Calculated properties

crystal & space group & functional & result & observed \\
\hline
PdP & P63/mmc & r²SCAN & ρ$_{calc}$ 7.33 g/cm3; energy relative to the most stable decomposition products 234 meV atom⁻¹; cohesive energy E$_{c}$ 4.01 eV per atom; density of states at the Fermi level 0.40 per eV per atom & - \\
Be$_{4}$CuO$_{5}$ & P$\bar{4}$m2 & r²SCAN+U & ρ$_{calc}$ 3.94 g/cm3; energy relative to the most stable decomposition products 23 meV atom⁻¹ & - \\
NaLiZnGeSe4 & I-4 & r²SCAN+rVV10 & ρ$_{calc}$ 4.13 g/cm3; cohesive energy E$_{c}$ 3.28 eV per atom & - \\
BaCuK$_{3}$Pr$_{4}$S$_{8}$Se & Pmm2 & r²SCAN+rVV10 & ρ$_{calc}$ 3.91 g/cm3; energy relative to the most stable decomposition products 72 meV atom⁻¹ & - \\
Al$_{5}$N$_{5}$Sc & P3m1 & r²SCAN & ρ$_{calc}$ 3.32 g/cm3; energy relative to the most stable decomposition products 57 meV atom⁻¹; cohesive energy E$_{c}$ 5.72 eV per atom; density of states at the Fermi level 0.08 per eV per atom & - \\
CaZn$_{2}$ & P6$_{3}$/mmc & r²SCAN & ρ$_{calc}$ 4.86 g/cm3; energy relative to the most stable decomposition products 20 meV atom⁻¹; cohesive energy E$_{c}$ 1.98 eV per atom; density of states at the Fermi level 0.45 per eV per atom & - \\
GaMo$_{2}$Ti & P4$_{2}$/mmc & r²SCAN & ρ$_{calc}$ 8.41 g/cm3; cohesive energy E$_{c}$ 4.93 eV per atom; density of states at the Fermi level 1.045 per eV per atom & - \\
orthorhombic-I O$_{2}$Zr & Pbca & r²SCAN & ρ$_{calc}$ 6.04 g/cm3; energy relative to the most stable decomposition products 13 meV atom⁻¹; cohesive energy E$_{c}$ 7.52 eV per atom & O2Zr (phase not stated): density = 6.1 g/cm³ (structural zirconia ceramic), cohesive energy = 7.7 eV per atom (heat of atomization, solid oxide) \\
LaN$_{2}$Ti & P4/nmm & r²SCAN+rVV10 & ρ$_{calc}$ 6.26 g/cm3; energy relative to the most stable decomposition products 60 meV atom⁻¹; cohesive energy E$_{c}$ 6.43 eV per atom; density of states at the Fermi level 0.32 per eV per atom & - \\
MnO$_{6}$Pb$_{2}$Te & R3 & r²SCAN+U & ρ$_{calc}$ 8.57 g/cm3; energy relative to the most stable decomposition products 9 meV atom⁻¹ & MnO6Pb2Te (cubic, Fm-3m): density = 8.643 g/cm³ (single crystal, X-ray density) \\
Na4Ag3Al10Si4 & P4/nmm & r²SCAN & ρ$_{calc}$ 3.31 g/cm3; energy relative to the most stable decomposition products 26 meV atom⁻¹; cohesive energy E$_{c}$ 3.29 eV per atom; density of states at the Fermi level 0.19 per eV per atom & - \\
2H-CuGaO$_{2}$ & P6$_{3}$/mmc & r²SCAN & ρ$_{calc}$ 6.27 g/cm3; energy relative to the most stable decomposition products -7 meV atom⁻¹ & CuGaO2 (R-3m): density = 6.034 g/cm³ (X-ray) \\